Calculated properties

According to HSE06, a Ge-on-Al substitution next to a Mg-on-Al substitution in wurtzite AlN (No. 186) (charge -1, spin 1/2, about C1 symmetry, nucleus: Al with 4 N at 1.84 to 1.90 Å, 3.22 Å from the atom with the most spin) (remark: this charge is never the stable one) has a quadrupole coupling eQVzz/h of ²⁷Al of -4.56 MHz, a field-gradient asymmetry η of 0.51, a net spin on the atom (in its Voronoi cell) of 0.015 electrons, a net s spin on the atom (in its PAW sphere) of 0.002 electrons, a net p spin on the atom (in its PAW sphere) of 0.004 electrons and a net d spin on the atom (in its PAW sphere) of 0.002 electrons.